DFT results

At the rev-vdW-DF2 level, WO(OH)* on Si-terminated t-WSi2(112) (remark: some starts fell apart, so it may be short-lived) shows a shortest bond from adsorbate W to surface Si of 2.53 Å, a shortest bond from adsorbate W to surface W of 3.24 Å, a shortest bond from adsorbate O to surface Si of 1.68 Å, a longest W-O bond length within the adsorbate of 1.96 Å and a O-H bond length within the adsorbate of 0.97 Å.